Simulation summary

| Crystal | Case | Functional | Remark | Result |
|---|---|---|---|---|
| amorphous InZnO_x (In/Zn = 2/1) | In atom (bonded to 5 O; 3.56 Å from the defect) at an O vacancy holding one H (charge +1; as H on metal; the missing O was bonded to 3 In; nearest metals In at 1.7 Å, In at 2.0 Å, In at 3.3 Å, Zn at 3.5 Å and In at 3.6 Å) | LAK on r²SCAN geometries | such values missed their lab check, which had only other elements; a learned potential made the glass; includes a lasting rearrangement of the glass; the sign means little, as η is near 1 | quadrupole coupling C_Q of ¹¹⁵In 155 MHz |
| amorphous In-Ga oxide (In:Ga = 3:1) | In atom (bonded to 5 O; 3.52 Å from the defect) at interstitial H (charge -1; as H on metal; nearest metals In at 1.8 Å, In at 2.1 Å, In at 2.3 Å, In at 2.8 Å and In at 3.5 Å) | LAK on r²SCAN geometries | such values missed their lab check, which had only other elements; a learned potential made the glass; usually not the lowest form at this charge | quadrupole coupling C_Q of ¹¹⁵In 236 MHz |
| amorphous indium gallium zinc oxide with an atomic ratio of In:Ga:Zn = 3:1:1 | In atom (bonded to 6 O; 3.76 Å from the defect) (the lower in coupling of 2 such) at an O vacancy holding two H (charge 0; as two H on metals; the missing O was bonded to 4 In; nearest metals In at 2.1 Å, In at 2.2 Å, In at 2.4 Å, In at 2.6 Å and In at 3.8 Å) | LAK on r²SCAN geometries | such values missed their lab check, which had only other elements; a learned potential made the glass; the structure isn't a minimum in HSE06 | quadrupole coupling C_Q of ¹¹⁵In -248 MHz |
| amorphous InGaO_x (In/Ga = 1/5) | In atom (bonded to 4 O; to 5 O without the defect; 3.84 Å from the defect) at an O vacancy with two H 3.9 and 4.1 Å away (charge 0; as two H on metals; the missing O was bonded to 3 Ga; the metals nearest to the vacant site are Ga at 2.1 Å, Ga at 2.1 Å, Ga at 2.8 Å, Ga at 2.9 Å and Ga at 2.9 Å) | r²SCAN | such values missed their lab check, which had only other elements; a learned potential made the glass; includes a lasting rearrangement of the glass | quadrupole coupling C_Q of ¹¹⁵In -90 MHz; field-gradient asymmetry η 0.80 |
| amorphous indium gallium zinc oxide with an atomic ratio of In:Ga:Zn = 2:1:3 | In atom (bonded to 6 O; 3.67 Å from the defect) at interstitial H (charge -1; as H on metal; nearest metals Zn at 1.7 Å, In at 1.9 Å, Zn at 2.9 Å, Zn at 3.4 Å and Ga at 3.5 Å) | HSE06 on r²SCAN geometries | such values missed their lab check, which had only other elements; a learned potential made the glass; usually not the lowest form at this charge; includes a lasting rearrangement of the glass | quadrupole coupling C_Q of ¹¹⁵In -121 MHz |
| amorphous In-Ga-Zn oxide (In:Ga:Zn = 3:2:1) | In atom (bonded to 4 O and 1 H; to 5 O without the defect; 1.99 Å from the defect) at interstitial H (charge -1; as H on metal; nearest metals Zn at 1.7 Å, In at 2.0 Å, Ga at 3.0 Å, In at 3.3 Å and Zn at 3.4 Å) | r²SCAN | such values missed their lab check, which had only other elements; a learned potential made the glass; usually not the lowest form at this charge; includes a lasting rearrangement of the glass | quadrupole coupling C_Q of ¹¹⁵In 217 MHz; field-gradient asymmetry η 0.36 |
| amorphous InGaO_x (In/Ga = 2/1) | In atom (bonded to 6 O; 3.44 Å from the defect) at interstitial H (charge +1; as a hydroxyl; nearest metals In at 2.5 Å, In at 2.6 Å, Ga at 2.6 Å, In at 3.0 Å and In at 3.3 Å) | r²SCAN | such values missed their lab check, which had only other elements; a learned potential made the glass | quadrupole coupling C_Q of ¹¹⁵In -387 MHz; field-gradient asymmetry η 0.42 |
| non-crystalline InGaZnO$_4$ | In atom (bonded to 5 O; 3.54 Å from the defect) at an O vacancy with one H 4.0 Å away (charge -1; as H on metal; the missing O was bonded to 1 In, 1 Ga and 1 Zn; the metals nearest to the vacant site are Ga at 1.4 Å, In at 1.7 Å, Zn at 2.2 Å, Zn at 3.3 Å and In at 3.5 Å) | LAK on r²SCAN geometries | such values missed their lab check, which had only other elements; a learned potential made the glass; metals trap two of the electrons, and in HSE06 such forms are almost never as stable as charge +1 | quadrupole coupling C_Q of ¹¹⁵In -185 MHz |
| amorphous InGaO_x (In/Ga = 1/1) | In atom (bonded to 6 O; 3.40 Å from the defect) at interstitial H (charge -1; as H on metal; nearest metals Ga at 1.8 Å, In at 2.1 Å, In at 2.3 Å, In at 3.0 Å and Ga at 3.3 Å) | r²SCAN | such values missed their lab check, which had only other elements; a learned potential made the glass; usually not the lowest form at this charge | quadrupole coupling C_Q of ¹¹⁵In 290 MHz; field-gradient asymmetry η 0.39 |
| amorphous In2O3 | In atom (bonded to 4 O; 3.12 Å from the defect) at interstitial H (charge -1; as H on metal; nearest metals In at 1.9 Å, In at 2.8 Å, In at 2.8 Å, In at 3.1 Å and In at 3.5 Å) | LAK on r²SCAN geometries | such values missed their lab check, which had only other elements; a learned potential made the glass; usually not the lowest form at this charge | quadrupole coupling C_Q of ¹¹⁵In -191 MHz |
| amorphous In-Ga-Zn oxide (In:Ga:Zn = 2:1:2) | In atom (bonded to 5 O; 3.87 Å from the defect) at interstitial H (charge +1; as a hydroxyl; nearest metals Ga at 2.4 Å, Zn at 2.4 Å, Ga at 2.9 Å, Zn at 3.0 Å and In at 3.3 Å) | r²SCAN | such values missed their lab check, which had only other elements; a learned potential made the glass | quadrupole coupling C_Q of ¹¹⁵In 214 MHz; field-gradient asymmetry η 0.14 |
| amorphous InZnO_x (In/Zn = 5/1) | In atom (bonded to 5 O; 3.45 Å from the defect) at an O vacancy (charge +2; the missing O was bonded to 3 In and 1 Zn; nearest metals Zn at 1.3 Å, In at 2.3 Å, In at 2.4 Å, In at 2.9 Å and Zn at 3.2 Å) | LAK on r²SCAN geometries | such values missed their lab check, which had only other elements; a learned potential made the glass; includes a lasting rearrangement of the glass | quadrupole coupling C_Q of ¹¹⁵In -161 MHz |
| amorphous indium gallium zinc oxide with an atomic ratio of In:Ga:Zn = 5:1:3 | In atom (bonded to 6 O; 2.61 Å from the defect) at two interstitial H from a split H2 (charge 0; as one H on metal and a hydroxyl; the metals nearest to either H are Zn at 1.7 Å, Zn at 2.0 Å, In at 2.5 Å, In at 2.6 Å and In at 2.6 Å) | LAK on r²SCAN geometries | such values missed their lab check, which had only other elements; a learned potential made the glass; the sign means little, as η is near 1 | quadrupole coupling C_Q of ¹¹⁵In 159 MHz |
| amorphous InZnO_x (In/Zn = 1/2) | In atom (bonded to 6 O; 3.57 Å from the defect) at an O vacancy holding two H (charge +2; as one H on metal and a hydroxyl; the missing O was bonded to 2 In and 2 Zn; nearest metals Zn at 1.9 Å, In at 2.4 Å, Zn at 2.7 Å, In at 2.7 Å and Zn at 3.1 Å) | HSE06 on r²SCAN geometries | such values missed their lab check, which had only other elements; a learned potential made the glass; the sign means little, as η is near 1 | quadrupole coupling C_Q of ¹¹⁵In -169 MHz |
| amorphous indium gallium zinc oxide with an atomic ratio of In:Ga:Zn = 10:1:1 | In atom (bonded to 5 O; 3.40 Å from the defect) at an O vacancy with one H 2.3 Å away (charge -1; as H on metal; the missing O was bonded to 3 In; the metals nearest to the vacant site are In at 1.5 Å, In at 1.9 Å, In at 2.3 Å, In at 3.1 Å and In at 3.5 Å) | HSE06 on r²SCAN geometries | such values missed their lab check, which had only other elements; a learned potential made the glass; it may ionize in a larger cell; metals trap two of the electrons, and in HSE06 such forms are almost never as stable as charge +1 | quadrupole coupling C_Q of ¹¹⁵In 143 MHz |
| amorphous In-Ga-Zn oxide (In:Ga:Zn = 2:1:1) | In atom (bonded to 5 O; 3.78 Å from the defect) at an O vacancy with one H 3.1 Å away (charge -1; as H on metal; the missing O was bonded to 1 Ga and 2 Zn; the metals nearest to the vacant site are Zn at 1.6 Å, Ga at 1.6 Å, Zn at 2.2 Å, Zn at 2.6 Å and In at 3.3 Å) | HSE06 on r²SCAN geometries | such values missed their lab check, which had only other elements; a learned potential made the glass; the structure isn't a minimum in HSE06; it may ionize in a larger cell; metals trap two of the electrons, and in HSE06 such forms are almost never as stable as charge +1 | quadrupole coupling C_Q of ¹¹⁵In 249 MHz |